First-principles data

r2SCAN gives AgCd3Zr3F20 (space group P6_3/m) a distance to the next valence band of its spin of 0.17 eV.
r²SCAN+rVV10 gives (NH4)2Cu2P6O18·8H2O (space group P-1) a distance to the next valence band of its spin of 0.24 eV and a distance to the valence top of the other spin of 0.65 eV.
r²SCAN+U gives SrCoF4 (space group I4/mcm) a distance to the next valence band of its spin of 0.15 eV.
r²SCAN+U gives NaYNiWO6 (space group P21) a distance to the next valence band of its spin of 0.00 eV.
r²SCAN+rVV10 predicts that Fr2AmCl8 (space group C2/m) has a distance to the next valence band of its spin of 0.21 eV.
r²SCAN+rVV10 predicts that K2NbI4Br2 (space group C2/m) has a distance to the next valence band of its spin of 0.63 eV.
r²SCAN+rVV10 gives CsRuS2 (space group C2/m) a distance to the next valence band of its spin of 0.09 eV.
r²SCAN+U predicts that ZnCoCr4O8 (space group F-43m) has a distance to the next valence band of its spin of 0.05 eV.
r²SCAN+U gives CaMoO3 (space group P2_1/c) a distance to the next valence band of its spin of 0.02 eV.
r²SCAN+U+rVV10 gives ZnMnBr4 (space group R-3m) a distance to the next valence band of its spin of 0.00 eV.
r²SCAN+U predicts that Li2FeV(PO4)2(OH)2 (space group P-1) has a distance to the next valence band of its spin of 0.01 eV.
r²SCAN+U gives Co2PaO6 (space group P-31m) a distance to the next valence band of its spin of 0.00 eV.
r²SCAN+U predicts that Ba3SrCo4O12 (space group Pmm2) has a distance to the next valence band of its spin of 0.05 eV.
r2SCAN gives FeU2S5 (space group C2/c) a distance to the next valence band of its spin of 0.03 eV.
r2SCAN gives LiAc2TcO6 (space group P2_1/c) a distance to the next valence band of its spin of 0.00 eV.
r2SCAN predicts that double perovskite Ba2CaIrO6 has a distance to the next valence band of its spin of 0.26 eV.
r2SCAN predicts that Sr2YRuO6 (space group P2_1/c) has a distance to the next valence band of its spin of 0.15 eV.
r²SCAN+U gives BiMnNbO5 (space group P-1) a distance to the next valence band of its spin of 0.18 eV.
r²SCAN+U gives Tutton salt Tl2Co(SeO4)2·6H2O a distance to the next valence band of its spin of 0.00 eV and a distance to the valence top of the other spin of 0.37 eV.
r²SCAN+U predicts that K3TiV2O8 (space group C2/m) has a distance to the next valence band of its spin of 2.50 eV.
r²SCAN+rVV10 predicts that ReBr4 (space group C2/m) has a distance to the next valence band of its spin of 0.04 eV.
r2SCAN predicts that La2PdInO6 (space group P2_1/c) has a distance to the next valence band of its spin of 0.00 eV.
r2SCAN gives ScIrO4 (space group P21/c) a distance to the next valence band of its spin of 0.00 eV.
r²SCAN+U+rVV10 gives CuFeI2Br2 (space group P1) a distance to the next valence band of its spin of 0.01 eV.